Bi$_8$SiF$_6$ (I4mm) was studied in HSE06 with independent particles, where its electronic permittivity by independent particles on HSE06's bands equals 13.29 and its absorption coefficient at 193 nm on HSE06's bands equals 108.15 per μm.

Within HSE06 with independent particles, Al$_4$GeSiTe$_2$ (Cm) is found to have an electronic permittivity by independent particles on HSE06's bands of 9.74 and an absorption coefficient at 248 nm on HSE06's bands of 165.20 per μm.

bismuth titanium fluoride (Bi$_8$TiF$_6$) (P4/nmm) was studied in HSE06 with independent particles, where its electronic permittivity by independent particles on HSE06's bands equals 11.46 and its absorption coefficient at 193 nm on HSE06's bands equals 109.06 per μm.

Within HSE06 with independent particles, Ge$_2$Si (P4$_3$2$_1$2) (wavelength: 589) is found to have an electronic permittivity by independent particles on HSE06's bands of 18.88.

vanadium technetium telluride (VTcTe) (F$\bar{4}$3m) (wavelength: 589) was studied in HSE06 with independent particles, where its electronic permittivity by independent particles on HSE06's bands equals 21.34.

Within HSE06 with independent particles, CsGe$_8$H (P2/m) is found to have an electronic permittivity by independent particles on HSE06's bands of 11.64 and an absorption coefficient at 193 nm on HSE06's bands of 157.68 per μm.

kesterite copper zinc germanium sulfide (I4̄) was studied in HSE06 with independent particles, where its electronic permittivity by independent particles on HSE06's bands equals 6.21 and its absorption coefficient at 193 nm on HSE06's bands equals 85.17 per μm. Experimentally, Cu2ZnGeS4 (phase not stated) has an electronic permittivity of 6.3 (Sellmeier extrapolation to infinite wavelength, spectroscopic ellipsometry).

Within HSE06 with independent particles, Ca3PdP2 (Pnma) is found to have an electronic permittivity by independent particles on HSE06's bands of 9.70 and an absorption coefficient at 248 nm on HSE06's bands of 91.38 per μm.